Q: What does a dielectric-dependent hybrid + spin-orbit coupling give for SrHfO3/Ba0.5Pb0.5SnO3, pseudomorphic on La0.5Bi0.5Al0.25In0.75O3(001) (remark: this method failed a lab check: barrier for electrons)?
A: The barrier height for electrons going from SrHfO3 to Ba0.5Pb0.5SnO3 is -2.735 eV.

Q: What does r2SCAN with HSE06 band edges give for a HfAl3/6H-SiC(0001) Schottky junction (remark: this method failed its lab check)?
A: The electron injection barrier is 0.78 eV and the hole injection barrier is 2.13 eV.

Q: What does DFT (r2SCAN) give for the Ti3La/SiO2 interface (remark: a learned potential made the glass)?
A: The effective gate work function φ_m,eff is 3.176 eV, the separated-electrode WF is 2.615 eV and the unrelaxed work of adhesion is 2.339 J/m2.

Q: What does r2SCAN+rVV10 give for the Au(111)/β-NaFeO2-type MgSiN2(100) interface (remark: this method failed its lab check)?
A: The ideal work of separation is 1.42 J/m2, the W_adh (upper limit 2 × metal surface energy) is 1.42 J/m2 and the contact angle θ is 81 °.

Q: What does DFT (r2SCAN) give for TiPdGe on AlGaN2(0001)?
A: The interface energy E_int is -0.51 J/m2.

Task: estimate the r2SCAN with hybrid band edges result for amorphous Ca2Sm2O5 on GaN (remark: a learned potential made the glass; 4f levels left out).
Answer: barrier height for holes going from GaN to Ca2Sm2O5 0.616 eV

Task: estimate the DFT (r2SCAN) result for the crystalline Ta3ZrN4/ZrO2 interface, interfacial oxygen 2 nm⁻² (remark: a learned potential made the glass).
Answer: separated-electrode WF 5.514 eV and unrelaxed work of adhesion 2.263 J/m2

Q: What does r2SCAN+rVV10 with HSE06 band edges give for the Cd(0001)/Pb-ended tetragonal perovskite-type PbTiO3(100) interface?
A: The electron injection barrier is 0.97 eV.

Task: estimate the hybrid DFT (HSE06) result for C_Si at the GaP/Si(001) heterointerface (1.69×10¹⁴ per cm²).
Answer: relative energy when substituting for Si in the bulk-like region of Si (main interface site = 0) 0.38 eV and solute energy relative to the main interface site (Si site, second atomic layer on the Si side) 0.00 eV

Task: estimate the DFT (r2SCAN) result for the largely disordered Cd3Hf/HfO2 interface, interfacial oxygen 4.5 nm⁻² (remark: a learned potential made the glass).
Answer: separated-electrode WF 4.705 eV

Task: estimate the r2SCAN+rVV10 result for P63/mmc AuSn(10-11) on P63mc CdS(10-10) (remark: this method failed a lab check: work of separation).
Answer: ideal work of separation 0.95 J/m2

Task: estimate the r2SCAN with HSE06 band edges result for Os3Sb on amorphous HfO2 (remark: a learned potential made the glass; doubtful).
Answer: hole injection barrier 3.037 eV

Task: estimate the r2SCAN+rVV10 result for the Pd(111)/SiO2(110) (rutile type) interface.
Answer: equilibrium interface separation d_eq 1.95 angstrom

Task: estimate the DFT (r2SCAN) result for Co in place of Ti at the interface of C49-TiSi2(131) on Si(111) (1.3×10¹⁴ per cm²) (remark: another sort of site lies lower; a nearly equal site gives another shift; an idealized interface; this method failed its lab check).
Answer: energy change on moving the dopant from bulk C49-TiSi2 to the interface -1.47 eV and Δφ_Bn, doped minus clean interface -0.11 eV

Task: estimate the r2SCAN+rVV10 result for the RuAl(110)/rock salt-type MgO(001) interface (remark: this method failed a lab check: a work of adhesion's change between two substrates).
Answer: ideal work of separation 0.90 J/m2, W_adh (upper limit 2 × metal surface energy) 0.90 J/m2 and contact angle θ 132 °

Task: estimate the r2SCAN+rVV10 result for orthorhombic AgCu2PS4(110) with a rhombohedral PtCoO2(01-12) overlayer.
Answer: minimum distance across the interface d_min 2.16 angstrom and interfacial dipole energy 0.21 eV

Task: estimate the r2SCAN+rVV10 with dielectric-dependent hybrid r2SCAN band edges result for a tetragonal CuAlS2(110)/cubic ZnS(110) stack (remark: this method missed its lab check).
Answer: barrier height for electrons going from ZnS to CuAlS2 0.32 eV

Q: What does r2SCAN+rVV10 with HSE06 band edges give for a tetragonal AlGaAs2(100) [zincblende (110)]/cubic Si(110) stack, lattice match 2 (remark: not checked against measurements)?
A: The barrier height for holes going from AlGaAs2 to Si is -0.20 eV and the barrier height for electrons going from Si to AlGaAs2 is 0.44 eV.

Task: estimate the r2SCAN+rVV10 with HSE06 band edges result for a trigonal Rb2PtC2(10-10)/trigonal BaMg2P2(0001) stack.
Answer: barrier height for holes going from Rb2PtC2 to BaMg2P2 0.92 eV and barrier height for electrons going from BaMg2P2 to Rb2PtC2 0.66 eV

Q: What does r2SCAN+rVV10 give for trigonal Ni2In3(01-11) with a cubic Cu15Si4(100) overlayer?
A: The ideal work of separation is 2.36 J/m2, the minimum distance across the interface d_min is 2.24 angstrom and the contact potential difference is 0.46 eV.

Q: What does r2SCAN+rVV10 with HSE06 band edges give for the hexagonal ZrNi3(0001)/TiO2(101) (P42/mnm) interface (remark: this method failed a lab check: a barrier's change between two metals on one substrate)?
A: The electron injection barrier is 0.43 eV and the hole injection barrier is 2.94 eV.

Task: estimate the DFT (r2SCAN) result for crystalline HfTiN2 on amorphous HfSiO4 (remark: a learned potential made the glass).
Answer: separated-electrode WF 2.429 eV and unrelaxed work of adhesion 1.499 J/m2

Task: estimate the r2SCAN+rVV10 with HSE06 band edges result for the hexagonal C(0001)/tetragonal LaSF(001) interface (remark: this method failed a lab check: a barrier's change between two metals on one substrate).
Answer: electron injection barrier 0.15 eV and hole injection barrier 2.20 eV

Q: What does DFT (r2SCAN) give for O in Pd at 750 K?
A: The free energy change per solute atom on segregation from the bulk to grain boundaries is -0.588 eV, the grain boundary segregation energy for the lowest-energy site is -0.946 eV and the misfit volume ΔV is 12.903 Å³.